formula; symmetry; system; experiment; theory; remark; result
zinc-blende CdS; F-43m; (110) surface, 12.5 Å film; CdS (P63mc): electron affinity 4.5 eV (n-type); DFT-LDA; -; electron affinity 4.84 eV
SnIrO₄; I4₁md; -; -; DFT (PBE); doubtful; density of states within about 0.4 eV of the Fermi level 0.403 states/eV per atom
RuCoAl₂; R3̄m; -; -; MACE-MPA-0 (machine-learned potential); -; formation energy -0.63 eV/atom
(101̄0) InGaS₃ surface; R32; t_film = 7.4 Å; -; DFT (PBE); -; ionization energy 6.27 eV